Simulation summary

PbBi (space group P4/mmm), -1% biaxial strain in the (110) plane
functional: DFT (PBE)
remark: doubtful
strain-induced change in total energy: 0.516 meV atom⁻¹

TaMoCN (space group P3m1), +3.6% shear strain between [0001] and [1-100]
functional: SevenNet-l3i5 (machine-learned potential)
strain-induced change in total energy: -3.236 meV atom⁻¹
shear stress: -1.808 GPa